We ran r²SCAN on a V_O + NH complex near the a-La$_2$O$_3$/a-SiO$_2$ interface (d$_{int}$ = 0.5 Å (in a-La$_2$O$_3$, from interface #1)) (remark: one site in one model; a nearby site is lower; a lower state of another sort isn't counted; a lower structure may be missing; the passivant doesn't stay bonded at the defect; includes a wider rearrangement of the stack; an unsure charge correction; its depth differs with its charge; not checked against measurements) and found that its binding energy relative to an isolated NH radical (positive if bound) with the Fermi level at the valence band maximum of amorphous La$_2$O$_3$ is 8.59 eV.
We ran HSE06 on an As vacancy with added NH near the interface of Al2O3 on As-terminated In0.5Ga0.5As(001) (1.1 Å inside the In$_{0.5}$Ga$_{0.5}$As from interface 1, where its top As-terminated (001) surface meets Al$_2$O$_3$) (remark: one site in one model; includes a wider rearrangement of the stack; not checked against measurements) and found that its free-radical NH binding energy (positive for binding), total charge 0 unchanged is 4.45 eV and its free-radical NH binding energy (positive for binding), total charge -1 unchanged is 5.03 eV.
When an O vacancy with added NH near the interface of SiO2 on the polar faces of GaN (Ga-face (0001) GaN/a-SiO$_2$ interface 1, 0.7 Å into the SiO$_2$) is calculated with HSE06 (remark: one site in one model; not checked against measurements), the free-radical NH binding energy (positive for binding), total charge +2 unchanged is 2.98 eV, the free-radical NH binding energy (positive for binding), total charge +1 unchanged is 4.95 eV, the free-radical NH binding energy (positive for binding), total charge 0 unchanged is 6.28 eV, the NH dissociation energy to the free NH radical, Fermi level at the valence-band edge of GaN is 2.98 eV, the energy to remove the bound NH as a free radical, with E$_F$ at mid-gap of GaN is 5.97 eV and the NH dissociation energy to the free NH radical, Fermi level at the conduction-band edge of GaN is 6.28 eV.